AsF₄K [No. 5] | DFT (PBEsol) | m_e* 1.89 mₑ
MgO₂Rb₂ [No. 72] | DFT (PBEsol) | low-frequency dielectric constant 15
AuInPd₂Sn [No. 156] | r2SCAN-L | volume 20 Å³/atom
B2 RuAl [Pm-3m], +1% biaxial strain in the (110) plane, other dimensions held | DFT (PBEsol) | e-ph coupling constant 0.370 | electron MFP at room temperature 8.470 nm
NbTi2Ru [P4/mmm] | TM | volume 16 Å³/atom
MgYZn4 [Immm] | rev-vdW-DF2 | enthalpy of formation -0.3 eV atom⁻¹
Se₃Sn₂ [No. 164] | HSE06 hybrid DFT (remark: doubtful: it includes the strain energy of another functional's geometry) | enthalpy of formation -0.3 eV atom⁻¹
AuGaMg₂S₄ [No. 121] | r2SCAN meta-GGA | calculated band-gap energy 1.9 eV
CaPt₂Sn [No. 123] | HSE06 hybrid DFT | minimum optical phonon frequency ω_min at the Γ point (imaginary modes negative) 44.32 cm⁻¹
Ba₃SSe₃Sr₃Te₂ [No. 8] | DFT (PBEsol) | low-frequency dielectric constant 13
AlCuScZn [No. 216] | DFT (PBEsol) | calculated band-gap energy 0.0 eV
BaO₈SnV₂ [No. 164] | BEEF-vdW (remark: doubtful) | direction-averaged hole mass m_h (harmonic mean) 2.210 mₑ
ReRhCoSi [F-43m] | HSE06 hybrid DFT | enthalpy of formation -0.1 eV atom⁻¹
GeI₄In₂ [No. 12] | DFT (PBEsol) | volume 36 Å³/atom
AgBSe2 [I-42d] | r2SCAN meta-GGA | enthalpy of formation -0.1 eV atom⁻¹
Al₃InSe₃Te [No. 8] | rVV10 (remark: doubtful) | m_e* 0.14 mₑ